We ran MACE-MPA-0+D3(BJ) (machine-learned potential) on a 2D slab of CaOCl [C2/m, no. 12] (1 layer) and found that its ΔHf is -2.44 eV per atom.
We ran PET-OMAD-S (machine-learned potential) on a neutral Mg-on-Cd antisite defect in ordered Mg₀.₅Cd₀.₅S [Pmc2₁, no. 26] (32-atom cell, from the pure elements) and found that its E_f is -1.58 eV.
When Mn substituting for Hg in HgO [P3221] (1 in 12) is calculated with r2SCAN meta-GGA (remark: doubtful: it includes the strain energy of another functional's geometry), the energy of substitution is -2.47 eV.
When a neutral Mg-on-Bi antisite defect in Mg₂Pd₄AuBi [R-3m, no. 166] (32-atom cell) is calculated with DFT (PBEsol), the average DOS within approximately ±0.4 eV of the Fermi level is 0.416 states/eV per atom.
We ran optPBE-vdW on Cu-site Zn in ZrRh₂Cu [P4/mmm, no. 123] (1 in 8) (remark: doubtful: it includes the strain energy of another functional's geometry) and found that its energy of substitution is -0.75 eV.
We ran r2SCAN0 on Ag₃PSe₄ [Pmn2₁, no. 31] and found that its calculated largest eigenvalue gap in the neighborhood of the Fermi level is 2.321 eV and its calculated energy gap between occupied and unoccupied states is 2.321 eV.
We ran HSE06 hybrid DFT on Ir-site Si in D019 MoIr₃ (1 in 18) and found that its energy of substitution is 0.47 eV.
We ran r2SCAN meta-GGA on ordered In₀.₇₅Al₀.₂₅P₀.₅As₀.₅ [Cmm2, no. 35] and found that its a-axis length is 8.315 Å, its unit-cell parameter b is 8.345 Å and its c-axis length is 5.894 Å.